HSE06 predicts that a complex of C substituting for O and C substituting for O in monoclinic HfO₂ (most stable geometry for each charge state) (remark: not checked against measurements) has a lowest principal value of the elastic dipole (positive if it expands the crystal) (charge +2, Fermi level at the valence band top) of 2.3 eV, a middle principal value of the elastic dipole (positive if it expands the crystal) (charge +2, Fermi level at the valence band top) of 3.5 eV and a highest principal value of the elastic dipole (positive if it expands the crystal) (charge +2, Fermi level at the valence band top) of 10.0 eV.
TASK gives an H interstitial defect near the Al₂O₃–GaN(0001) interface (GaN side of interface 2, 5.1 Å in, N face (000-1) against Al₂O₃, bonds to 1 N when q = +1, to 3 Ga when q = -1) (remark: one site in one model; the same calculation in HSE06 missed its lab check) a transition level above valence band of GaN (+1/-1) of 2.42 eV.
LAK + Boltzmann transport with a constant mean free path predicts that α-MoGe₂ (relaxed using the r2SCAN functional, b the shortest axis and c the longest) (remark: not checked against measurements) has a transverse orbital magnetoresistance Δρ/ρ (averaged over three axes, with field times mean free path at 100 T nm) of 3.5 %, a transverse orbital magnetoresistance Δρ/ρ (averaged over three axes, with field times mean free path at 1000 T nm) of 110 %, a longitudinal orbital magnetoresistance Δρ/ρ (averaged over three axes, with field times mean free path at 100 T nm) of 1.3 % and a longitudinal orbital magnetoresistance Δρ/ρ (averaged over three axes, with field times mean free path at 1000 T nm) of 15 %.
PBEsol on HSE06 geometries predicts that the Al self-interstitial in w-AlN (charge +2, spin 1/2, about C3v symmetry, nucleus: Al with 4 N at 1.83 to 2.21 Å and 1 Al at 2.41 Å, 2.41 Å from the atom with the most spin, mean of 3 alike) (remark: this charge is never the stable one) has a quadrupole coupling eQVzz/h of ²⁷Al of 17.6 MHz and a net spin on the atom (in its Voronoi cell) of 0.044 electrons.